Computed values

r²SCAN + SOC run on AgC2O2 (P2_1/c), free holes finished: 300 K Seebeck coefficient when doped to 1e+18 carriers per cubic centimeter = 683 μV K⁻¹, 300 K Seebeck coefficient when doped to 1e+19 carriers per cubic centimeter = 485 μV K⁻¹, 300 K Seebeck coefficient when doped to 1e+20 carriers per cubic centimeter = 289 μV K⁻¹, 300 K Seebeck coefficient when doped to 1e+21 carriers per cubic centimeter = 108 μV K⁻¹
r²SCAN + SOC run on TlP5 (Pmc2_1), free holes (remark: The undoped crystal's own electrons and holes change the coefficient by 10 μV/K or more up to 10¹⁸ per cm³ at 900 K, and the second set's often at heavier doping and lower temperature too. Those values hang on the gap, and on giving electrons and holes the same relaxation time. r2SCAN usually makes a gap too narrow. HSE06 gives these bands a gap of 1.67 eV) finished: 300 K Seebeck coefficient when doped to 1e+18 carriers per cubic centimeter = 622 μV K⁻¹, 300 K Seebeck coefficient when doped to 1e+19 carriers per cubic centimeter = 425 μV K⁻¹, 300 K Seebeck coefficient when doped to 1e+20 carriers per cubic centimeter = 239 μV K⁻¹, 300 K Seebeck coefficient when doped to 1e+21 carriers per cubic centimeter = 93 μV K⁻¹